DFT results

crystal; space group; case; method; remark; result
RuIr3Zn12; P-6m2, #187; (0001)-oriented surface; the study of adsorption in HSE06 (starting from r²SCAN's structures); on one of two sides that nearly tie; "HSE06 adsorption energy of CH3 0.86 eV; HSE06 adsorption energy of C relative to that of CH3 2.96 eV"
K2Cu7ZnS6; Cmm2, #35; (011)-oriented surface; the study of adsorption in HSE06 (starting from r²SCAN's structures); on one of two sides that nearly tie; "HSE06 adsorption energy of CH3 0.66 eV; HSE06 adsorption energy of H relative to that of CH3 -1.08 eV"